Computed values

Within r2SCAN ΔSCF, a Ta atom (bonded to 1 O at 1.77 Å and 5 N at 2.12 to 2.38 Å; bonded to the added O; in the electrode's outer plane) at interstitial O (2.0 Å into the amorphous Al2O3 from the electrode's outer plane) in a stack of amorphous Al2O3 between TaN(001) electrodes with 4.8 more O per nm² (remark: atoms' shifts narrowly missed their lab check; one small model of the interface; the stack has a lower, rebuilt form; includes a wider rearrangement of the stack; atoms move off their sites) is found to have a Ta 4f binding energy shift with respect to the same atom without the defect of -0.08 eV.

A $\mathrm{Ta_{i}}$ center in wurtzite gallium(III) nitride (charge +3, atom: Ta with 5 N at 1.97 to 2.72 Å and 1 Ga at 2.42 Å, part of the defect) was studied in r2SCAN ΔSCF (remark: such values missed their lab check, which had only other elements; metastable, as the same atoms form a lower defect; the frozen core may make Ta's shifts 10 to 20% too large), where its Ta 4f binding energy minus that of tantalum substituting for gallium in charge state +2 equals -0.40 eV, its initial-state Ta 4f binding-energy shift with respect to the Ta_Ga defect with charge +2 equals -0.06 eV and its final-state relaxation contribution to the Ta 4f BE shift (reference: Ta on the Ga sublattice at charge +2) equals -0.34 eV.

Within r2SCAN ΔSCF, Mg on Zr's site next to Ta on Zr's site in monoclinic ZrO2 [P21/c] (charge -1, atom: Ta with 7 O at 1.95 to 2.26 Å, part of the defect) (remark: such values missed their lab check, which had only other elements; the frozen core may make Ta's shifts 10 to 20% too large) is found to have a Ta 4f binding energy minus that of tantalum substituting for zirconium in charge state +1 of -0.50 eV, an initial-state Ta 4f binding-energy shift with respect to the Ta_Zr defect with charge +1 of -0.51 eV and a final-state relaxation contribution to the Ta 4f BE shift (reference: Ta on the Zr sublattice at charge +1) of 0.01 eV.